Relaxed structures from a DFT study of CH3CO adsorbed on Rh(100)

They can include metastable forms and reference structures, such as a clean host or a free molecule. Learned potentials proposed many of the starting structures, and made any amorphous part.

A slab (C2H3ORh80), relaxed in rev-vdW-DF2 with the first 48 atoms held:
86
Lattice="10.7803 0 0 0 10.7803 0 0 0 25" pbc="T T F"
Rh 0 0 6
Rh 2.695 0 6
Rh 5.39 0 6
Rh 8.085 0 6
Rh 0 2.695 6
Rh 2.695 2.695 6
Rh 5.39 2.695 6
Rh 8.085 2.695 6
Rh 0 5.39 6
Rh 2.695 5.39 6
Rh 5.39 5.39 6
Rh 8.085 5.39 6
Rh 0 8.085 6
Rh 2.695 8.085 6
Rh 5.39 8.085 6
Rh 8.085 8.085 6
Rh 1.347 1.347 7.906
Rh 4.043 1.347 7.906
Rh 6.738 1.347 7.906
Rh 9.433 1.347 7.906
Rh 1.347 4.043 7.906
Rh 4.043 4.043 7.906
Rh 6.738 4.043 7.906
Rh 9.433 4.043 7.906
Rh 1.347 6.738 7.906
Rh 4.043 6.738 7.906
Rh 6.738 6.738 7.906
Rh 9.433 6.738 7.906
Rh 1.347 9.433 7.906
Rh 4.043 9.433 7.906
Rh 6.738 9.433 7.906
Rh 9.433 9.433 7.906
Rh 0 0 9.811
Rh 2.695 0 9.811
Rh 5.39 0 9.811
Rh 8.085 0 9.811
Rh 0 2.695 9.811
Rh 2.695 2.695 9.811
Rh 5.39 2.695 9.811
Rh 8.085 2.695 9.811
Rh 0 5.39 9.811
Rh 2.695 5.39 9.811
Rh 5.39 5.39 9.811
Rh 8.085 5.39 9.811
Rh 0 8.085 9.811
Rh 2.695 8.085 9.811
Rh 5.39 8.085 9.811
Rh 8.085 8.085 9.811
Rh 1.349 1.344 11.727
Rh 4.043 1.347 11.727
Rh 6.736 1.344 11.727
Rh 9.433 1.359 11.731
Rh 1.356 4.036 11.72
Rh 4.043 4.045 11.738
Rh 6.729 4.036 11.72
Rh 9.433 4.049 11.736
Rh 1.352 6.732 11.728
Rh 4.043 6.733 11.737
Rh 6.733 6.732 11.728
Rh 9.433 6.749 11.727
Rh 4.043 9.432 11.732
Rh 9.433 9.448 11.732
Rh 1.331 9.416 11.751
Rh 6.754 9.416 11.751
Rh 0.004 0.025 13.552
Rh 2.695 0.002 13.555
Rh 5.391 0.002 13.555
Rh 8.081 0.025 13.552
Rh 0.007 2.701 13.551
Rh 2.691 2.696 13.553
Rh 5.395 2.696 13.553
Rh 8.079 2.701 13.551
Rh 2.685 5.381 13.556
Rh 5.4 5.381 13.556
Rh 8.11 5.411 13.631
Rh 10.756 5.411 13.631
Rh 0.044 8.107 13.614
Rh 2.706 8.083 13.553
Rh 5.38 8.083 13.553
Rh 8.042 8.106 13.614
C 9.432 6.13 15.041
O 9.433 7.482 15.102
H 9.448 4.386 16.324
C 9.432 5.479 16.405
H 8.533 5.792 16.961
H 10.317 5.818 16.971

A slab (C2H3ORh80), relaxed in rev-vdW-DF2 with the first 48 atoms held:
86
Lattice="10.7803 0 0 0 10.7803 0 0 0 25" pbc="T T F"
Rh 0 0 6
Rh 2.695 0 6
Rh 5.39 0 6
Rh 8.085 0 6
Rh 0 2.695 6
Rh 2.695 2.695 6
Rh 5.39 2.695 6
Rh 8.085 2.695 6
Rh 0 5.39 6
Rh 2.695 5.39 6
Rh 5.39 5.39 6
Rh 8.085 5.39 6
Rh 0 8.085 6
Rh 2.695 8.085 6
Rh 5.39 8.085 6
Rh 8.085 8.085 6
Rh 1.347 1.347 7.906
Rh 4.043 1.347 7.906
Rh 6.738 1.347 7.906
Rh 9.433 1.347 7.906
Rh 1.347 4.043 7.906
Rh 4.043 4.043 7.906
Rh 6.738 4.043 7.906
Rh 9.433 4.043 7.906
Rh 1.347 6.738 7.906
Rh 4.043 6.738 7.906
Rh 6.738 6.738 7.906
Rh 9.433 6.738 7.906
Rh 1.347 9.433 7.906
Rh 4.043 9.433 7.906
Rh 6.738 9.433 7.906
Rh 9.433 9.433 7.906
Rh 0 0 9.811
Rh 2.695 0 9.811
Rh 5.39 0 9.811
Rh 8.085 0 9.811
Rh 0 2.695 9.811
Rh 2.695 2.695 9.811
Rh 5.39 2.695 9.811
Rh 8.085 2.695 9.811
Rh 0 5.39 9.811
Rh 2.695 5.39 9.811
Rh 5.39 5.39 9.811
Rh 8.085 5.39 9.811
Rh 0 8.085 9.811
Rh 2.695 8.085 9.811
Rh 5.39 8.085 9.811
Rh 8.085 8.085 9.811
Rh 1.349 1.348 11.729
Rh 4.041 1.349 11.733
Rh 6.739 1.348 11.732
Rh 9.43 1.347 11.729
Rh 1.352 4.043 11.745
Rh 4.043 4.043 11.731
Rh 6.737 4.043 11.73
Rh 9.428 4.043 11.745
Rh 1.335 6.726 11.748
Rh 4.038 6.741 11.727
Rh 6.742 6.742 11.727
Rh 9.445 6.726 11.748
Rh 1.346 9.433 11.731
Rh 4.044 9.435 11.73
Rh 6.736 9.435 11.73
Rh 9.433 9.433 11.731
Rh 0 0.008 13.55
Rh 8.066 5.396 13.55
Rh 2.692 0.001 13.554
Rh 5.39 0.003 13.556
Rh 8.088 0.001 13.554
Rh 2.703 2.691 13.556
Rh 5.39 2.695 13.554
Rh 8.076 2.691 13.554
Rh 0 5.435 13.649
Rh 2.714 5.396 13.55
Rh 5.39 5.392 13.551
Rh 0 8.108 13.556
Rh 2.696 8.091 13.554
Rh 5.39 8.084 13.554
Rh 8.085 8.091 13.554
Rh -0.001 2.704 13.663
C 10.755 3.409 15.468
O 10.77 4.655 15.621
H 0.205 1.492 16.437
C 10.696 2.52 16.68
H 9.655 2.516 17.046
H 0.562 2.931 17.471
